First-principles data

cubic Ca6Zn2N (space group Fm-3m); r2SCAN; reflectance (450 nm): 43 %; reflectance (550 nm): 45 %; reflectance (633 nm): 47 %; reflectance (650 nm): 47 %
trigonal TiAgB (space group P-3m1); r2SCAN; reflectance (450 nm): 36 %; reflectance (550 nm): 46 %; reflectance (633 nm): 57 %; reflectance (650 nm): 60 %
monoclinic Zr8C3N2 (space group C2/m); r2SCAN; reflectance (450 nm): 40 %; reflectance (550 nm): 49 %; reflectance (633 nm): 53 %; reflectance (650 nm): 53 %
PbFCl-type EuOCl; r2SCAN; reflectance (450 nm): 10 %; reflectance (550 nm): 12 %; reflectance (633 nm): 13 %; reflectance (650 nm): 13 %
rhombohedral Mg5Al9 (space group R-3m); r2SCAN; reflectance (450 nm): 85 %; reflectance (550 nm): 84 %; reflectance (633 nm): 84 %; reflectance (650 nm): 83 %
cubic Ba2Au6ZnSi (space group Fm-3m); r2SCAN; reflectance (450 nm): 45 %; reflectance (550 nm): 27 %; reflectance (633 nm): 41 %; reflectance (650 nm): 46 %
tetragonal La2FeCuC (space group P4/mmm); r2SCAN; reflectance (450 nm): 48 %; reflectance (550 nm): 49 %; reflectance (633 nm): 49 %; reflectance (650 nm): 50 %
Rh3SnH (space group Pm-3m); r2SCAN; reflectance (450 nm): 61 %; reflectance (550 nm): 66 %; reflectance (633 nm): 63 %; reflectance (650 nm): 63 %
orthorhombic V12RhGe3 (space group Pmmm); r2SCAN; reflectance (450 nm): 58 %; reflectance (550 nm): 63 %; reflectance (633 nm): 64 %; reflectance (650 nm): 65 %
tetragonal TiFe6Ga (space group P4/mmm); r2SCAN; reflectance (450 nm): 56 %; reflectance (550 nm): 54 %; reflectance (633 nm): 59 %; reflectance (650 nm): 60 %
monoclinic Pd5Cu7 (space group C2/m); r2SCAN; reflectance (450 nm): 56 %; reflectance (550 nm): 61 %; reflectance (633 nm): 65 %; reflectance (650 nm): 65 %
tetragonal Sc4CoRh3 (space group P4/mmm); r2SCAN; reflectance (450 nm): 36 %; reflectance (550 nm): 41 %; reflectance (633 nm): 52 %; reflectance (650 nm): 54 %
tetragonal Ti5NbCo4 (space group P4/mmm); r2SCAN; reflectance (450 nm): 54 %; reflectance (550 nm): 50 %; reflectance (633 nm): 50 %; reflectance (650 nm): 51 %
tetragonal CaLaMg2Ni (space group P4/mmm); r2SCAN; reflectance (450 nm): 50 %; reflectance (550 nm): 50 %; reflectance (633 nm): 49 %; reflectance (650 nm): 49 %
monoclinic Mo4Rh3Pt2 (space group C2/m); r2SCAN; reflectance (450 nm): 66 %; reflectance (550 nm): 65 %; reflectance (633 nm): 66 %; reflectance (650 nm): 67 %
Y3RhB7 (space group Cmcm); r2SCAN; reflectance (450 nm): 42 %; reflectance (550 nm): 40 %; reflectance (633 nm): 41 %; reflectance (650 nm): 42 %
orthorhombic La3PdO (space group Pnma); r2SCAN; reflectance (450 nm): 40 %; reflectance (550 nm): 56 %; reflectance (633 nm): 61 %; reflectance (650 nm): 61 %
TiMnCoRh (space group F-43m); r2SCAN; reflectance (450 nm): 62 %; reflectance (550 nm): 61 %; reflectance (633 nm): 56 %; reflectance (650 nm): 55 %
orthorhombic BiSc4Te3 (space group Cmmm); r²SCAN+rVV10; reflectance (450 nm): 34 %; reflectance (550 nm): 28 %; reflectance (633 nm): 29 %; reflectance (650 nm): 29 %
Sc2Ni3Ge4 (space group Cmce); r2SCAN; reflectance (450 nm): 48 %; reflectance (550 nm): 48 %; reflectance (633 nm): 54 %; reflectance (650 nm): 55 %
cubic RuPtAl2 (space group Fm-3m); r2SCAN; reflectance (450 nm): 42 %; reflectance (550 nm): 43 %; reflectance (633 nm): 48 %; reflectance (650 nm): 48 %
orthorhombic CaCu6Au6 (space group Immm); r2SCAN; reflectance (450 nm): 53 %; reflectance (550 nm): 61 %; reflectance (633 nm): 71 %; reflectance (650 nm): 73 %
hexagonal PtSi (space group P63/mmc); r2SCAN; reflectance (450 nm): 51 %; reflectance (550 nm): 50 %; reflectance (633 nm): 46 %; reflectance (650 nm): 48 %
Ba2FeRhO6 (space group Fm-3m); r²SCAN+U; reflectance (450 nm): 23 %; reflectance (550 nm): 16 %; reflectance (633 nm): 26 %; reflectance (650 nm): 27 %
monoclinic Ag3IF3 (space group C2/m); r2SCAN; reflectance (450 nm): 6 %; reflectance (550 nm): 21 %; reflectance (633 nm): 35 %; reflectance (650 nm): 36 %
hexagonal Nb2AlB6 (space group P6/mmm); r2SCAN; reflectance (450 nm): 54 %; reflectance (550 nm): 53 %; reflectance (633 nm): 56 %; reflectance (650 nm): 56 %
La2Pt2Al (space group C2/c); r2SCAN; reflectance (450 nm): 44 %; reflectance (550 nm): 55 %; reflectance (633 nm): 61 %; reflectance (650 nm): 62 %
orthorhombic HfCoAs (space group Pnma); r2SCAN; reflectance (450 nm): 48 %; reflectance (550 nm): 47 %; reflectance (633 nm): 52 %; reflectance (650 nm): 52 %
trigonal Sc3MgZn8 (space group P3m1); r2SCAN; reflectance (450 nm): 52 %; reflectance (550 nm): 61 %; reflectance (633 nm): 65 %; reflectance (650 nm): 65 %
monoclinic Sc6As2PSe3 (space group C2/m); r2SCAN; reflectance (450 nm): 33 %; reflectance (550 nm): 28 %; reflectance (633 nm): 25 %; reflectance (650 nm): 25 %
tetragonal Ba2Rh3PdSn4 (space group P-4m2); r2SCAN; reflectance (450 nm): 41 %; reflectance (550 nm): 50 %; reflectance (633 nm): 60 %; reflectance (650 nm): 60 %
NiAs-type AlP (space group P63/mmc); r2SCAN; reflectance (450 nm): 49 %; reflectance (550 nm): 46 %; reflectance (633 nm): 43 %; reflectance (650 nm): 42 %